formula & symmetry & system & theory & result \\
\hline
Mg2ZrO4 & C2/m & neutral O vacancy (next to 2 Mg and 2 Zr), 42-atom cell, from the pure elements & HSE & energy of formation 6.48 eV \\
Be3MgPo4 & #215 & - & HSE & V/N 27.7 Å3/atom \\